Computed values

Compound & Symmetry & Case & Theory & Remark & Result \\
\hline
AuScO$_2$ & R$\bar{3}$m & - & DFT-r2SCAN & - & Au-projected ⟨ω$_{ph}$⟩ 91 cm^-1; Sc-projected ⟨ω$_{ph}$⟩ 263 cm^-1; O-projected ⟨ω$_{ph}$⟩ 446 cm^-1 \\
BiScSe$_3$ & P2$_1$/m & - & r2SCAN+rVV10 & - & gravimetric heat capacity at constant volume (298 K) 0.244 J/g·K \\
Na$_3$AuS$_2$ & R$\bar{3}$c & 300 K & DFT-r2SCAN & - & phonon frequency below which 50% of the heat is carried for a grain size of 100 nm 42 cm^-1; phonon frequency below which 90% of the heat is carried for a grain size of 100 nm 140 cm^-1 \\
wurtz-stannite AgCd$_2$GaS$_4$ & - & conduction-band electrons & r2SCAN with spin–orbit coupling & - & Seebeck coefficient S at room temperature and doping concentration 1e+18 cm⁻³ -269 μV K⁻¹; Seebeck coefficient S at room temperature and doping concentration 1e+19 cm⁻³ -104 μV K⁻¹; Seebeck coefficient S at room temperature and doping concentration 1e+20 cm⁻³ -28 μV K⁻¹ \\
Cu$_2$CdSiSe$_3$S & Cm & - & DFT-r2SCAN & signs depend on the cell's orientation & electronic contribution to the Pockels coefficient r$_{42}$ -2.09 pm/V; electronic contribution to the Pockels coefficient r$_{23}$ -2.09 pm/V; electronic contribution to the Pockels coefficient r$_{51}$ 0.89 pm/V; electronic contribution to the Pockels coefficient r$_{13}$ 0.92 pm/V; electronic contribution to the Pockels coefficient r$_{33}$ -0.67 pm/V; electronic contribution to the Pockels coefficient r$_{31}$ 0.11 pm/V \\
AuSb$_2$S$_2$ & P2$_1$/m & hole-type charge carriers & r2SCAN with spin–orbit coupling & The undoped crystal's own electrons and holes change the coefficient by 10 μV/K or more up to 10²¹ per cm³ at 300 K, up to 10²¹ at 600 K and up to 10²¹ at 900 K, and the second set's often at heavier doping and lower temperature too. Those values hang on the overlap, and on giving electrons and holes the same relaxation time. r2SCAN can close a real gap. HSE06 gives these bands no gap & (PF/τ)_max (300 K) 0.16 ×10¹⁰ W/(m K² s); (PF/τ)_max (600 K) 0.28 ×10¹⁰ W/(m K² s); (PF/τ)_max (900 K) 0.44 ×10¹⁰ W/(m K² s) \\
GaGeSbSe & P3m1 & - & r2SCAN+rVV10 and r2SCAN & signs depend on the cell's orientation & piezoelectric stress constant (e$_{15}$) 0.02 C/m2; piezoelectric stress constant (e$_{22}$) 0.28 C/m2; piezoelectric stress constant (e$_{31}$) 0.23 C/m2; piezoelectric stress constant (e$_{33}$) -0.16 C/m2 \\
LuVO$_3$ & Pnma & - & PBEsol+U & - & highest polar LO phonon frequency 669 cm^-1 \\
Ta$_2$PdS$_6$ & C2/m & - & PBEsol with spin–orbit coupling & - & superconducting T$_c$ for a Coulomb pseudopotential of 0.10 0.00 K; superconducting T$_c$ for a Coulomb pseudopotential of 0.16 0.00 K \\
Sr7Ru4O19 & C2/m & at 300 K & DFT-r2SCAN & - & κ$_L$,a 1.2 W/m-K; b-direction phonon thermal conductivity k$_{ph}$ 1.8 W/m-K; lattice part of the thermal conductivity along c 1.3 W/m-K \\
Ag$_2$Ga$_2$SeS$_3$ & C2 & - & DFT-r2SCAN & - & elastic modulus c$_{46}$ -5.9 GPa \\
SrCoF$_5$ & C2/c & - & r2SCAN+U & - & energy above the convex hull 0.0 meV per atom; ρ$_{calc}$ 3.63 g cm⁻³ \\
alpha-tin monoxide & - & conduction-band electrons & r2SCAN with spin–orbit coupling & The undoped crystal's own electrons and holes change the coefficient by 10 μV/K or more up to 10¹⁹ per cm³ at 300 K, up to 10¹⁹ at 600 K and up to 10²⁰ at 900 K, and the second set's often at heavier doping and lower temperature too. Those values hang on the gap, and on giving electrons and holes the same relaxation time. r2SCAN usually makes a gap too narrow. HSE06 gives these bands a gap of 0.27 eV & Seebeck coefficient S at T = 900 K and doping concentration 1e+18 cm⁻³ -82 μV K⁻¹; Seebeck coefficient S at T = 900 K and doping concentration 1e+19 cm⁻³ -89 μV K⁻¹; Seebeck coefficient S at T = 900 K and doping concentration 1e+20 cm⁻³ -119 μV K⁻¹ \\
YIrO$_4$ & P2$_1$/c & - & PBEsol+U & - & highest polar LO phonon frequency 723 cm^-1 \\
HgBeS$_2$ & Cm & - & DFT-r2SCAN & - & maximum longitudinal piezoelectric modulus e 0.46 C/m2; largest longitudinal piezoelectric modulus d 5.3 pC/N; maximum shear piezoelectric coefficient d 10.5 pC/N; magnitude of d$_h$ 1.4 pC/N; maximum longitudinal piezoelectric voltage coefficient 43.8 mV m/N; largest squared electromechanical coupling coefficient for thickness vibration 1.3 % \\
Tl$_2$Pt$_2$O$_7$ pyrochlore & - & conduction-band electrons & r2SCAN with spin–orbit coupling & The undoped crystal's own electrons and holes change the coefficient by 10 μV/K or more up to 10¹⁸ per cm³ at 900 K, and the second set's often at heavier doping and lower temperature too. Those values hang on the gap, and on giving electrons and holes the same relaxation time. r2SCAN usually makes a gap too narrow. HSE06 gives these bands a gap of 1.70 eV & Seebeck coefficient S at room temperature and doping concentration 1e+18 cm⁻³ -403 μV K⁻¹; Seebeck coefficient S at room temperature and doping concentration 1e+19 cm⁻³ -212 μV K⁻¹; Seebeck coefficient S at room temperature and doping concentration 1e+20 cm⁻³ -70 μV K⁻¹ \\
SrSnSiO5 & C2/c & - & DFT-r2SCAN & - & frequency of the most intense Raman mode 308 cm^-1; % of total integrated Raman intensity in the dominant peak 33; absolute Raman scattering efficiency of the strongest line 59 ×10⁻⁹ per cm per sr; sum of the scattering efficiencies of all Raman lines 180 ×10⁻⁹ per cm per sr; average electronic permittivity ε$_{el}$ 3.22 \\
Zr2Ni2InSb & I-42d & - & r2SCAN with spin–orbit coupling & The undoped crystal's own electrons and holes change the coefficient by 10 μV/K or more up to 10¹⁹ per cm³ at 600 K and up to 10²⁰ at 900 K, and the second set's often at heavier doping and lower temperature too. Those values, of which some even have their sign reversed, hang on the gap, and on giving electrons and holes the same relaxation time. HSE06 gives these bands a gap of 0.58 eV & intrinsic carrier concentration n$_i$ at room temperature 1.2e+15 cm^-3; intrinsic carrier concentration n$_i$ at T = 600 K 1.2e+18 cm^-3; intrinsic carrier concentration n$_i$ at T = 900 K 1.5e+19 cm^-3 \\
Sc2TeO6 & P321 & - & DFT-r2SCAN & signs depend on the cell's orientation & Pockels tensor component r$_{41}$ 0.51 pm/V; Pockels tensor component r$_{11}$ 0.18 pm/V \\
Cr(SO$_4$)F & C2/c & - & r2SCAN+U & - & V/N 11.4 Å^3/atom \\
MgTiRhGa & F-43m & at 600 K & DFT-r2SCAN & - & phonon frequency below which 50% of the heat is carried for a grain size of 100 nm 90 cm^-1; phonon frequency below which 90% of the heat is carried for a grain size of 100 nm 156 cm^-1 \\
Sm$_3$MnGaS$_7$ & P6$_3$ & 600 K & DFT-r2SCAN & - & frequency at 50% cumulative lattice thermal conductivity 35 cm^-1; frequency at 90% cumulative lattice thermal conductivity 74 cm^-1 \\
TiFeRuGe & F$\bar{4}$3m & - & DFT-r2SCAN & - & phonon cut-off frequency ν$_{max}$ 364 cm^-1; highest LO phonon frequency at Γ 350 cm^-1; phonon band centre 226 cm^-1; Debye temperature from the mean lattice vibrational frequency 434 K; width of the largest phonon bandgap 0 cm^-1; phonon zero-point energy E$_{ZP}$ 42.1 meV per atom \\
YFeTeO6 & P-31c & - & r2SCAN+U and HSE06 & - & low-frequency dielectric constant 13.7 \\